Computed values

| compound | symmetry | case | method | remark | result |
|---|---|---|---|---|---|
| Hf3InO | Cmcm | - | MACE-MPA-0 (machine-learned potential) | - | volume 18 Å³/atom |
| LaTiPt2Ge2 | P-3m1 | on the lattice of LaTiNi2Ge2 | r2SCAN | - | mean distance to the nearest neighbour 2.558 Å; mean distance from the Pt site to its 7 nearest neighbours 2.581 Å |
| CoFe2Zn | P4mm | - | PBEsol | without LO-TO splitting | highest zone-center phonon frequency 291 cm-1 |
| Mg3Cd4Se7 | R3m | - | LDA | - | hole mass (harmonic mean over directions) 0.253 m_e |
| SrPb2SnTe3S | Pm | -1% strain applied along the [100] axis | r2SCAN | - | hole mass (harmonic mean over directions) 0.150 m_e; energy relative to the unstrained cell 0.362 meV/atom; uniaxial stress, positive in tension -0.326 GPa |
| WSnS2Se2 | P-6m2 | - | r2SCAN+D3(BJ) | - | volume 21 Å³/atom |
| PbZrN2 | I-42d | - | r2SCAN | - | hole mass (harmonic mean over directions) 0.689 m_e |
| CI4 | Cmc21 | - | rev-vdW-DF2 | - | hole mass (harmonic mean over directions) 0.992 m_e |
| PdPtSi2 | P4mm | - | mTASK | - | reflectance at 589 nm 45.68 %; refractive index at 589 nm 3.575; extinction coefficient at 589 nm 2.323; refractive index at 193 nm 1.987; extinction coefficient at 193 nm 1.953 |
| TiTa3B4 | Pmm2 | -2.4% strain applied along the [001] axis | PBEsol+DMFT | - | largest lasting moment of a d shell in the paramagnet 0.058 μB; largest instantaneous moment of a d shell 1.559 μB; mass enhancement of the quasiparticles 1.028 |
| Ba2NiCu3Si2 | P3m1 | - | r2SCAN | - | elastic constant C33 110.1 GPa; elastic constant C44 11.46 GPa; Poisson's ratio (Hill average) 0.321 |
| NbS2 | Pa-3 | - | MACE-MPA-0 (machine-learned potential) | doubtful: it includes the strain energy of another functional's geometry | energy relative to the P63/mmc structure 398.2 meV/atom |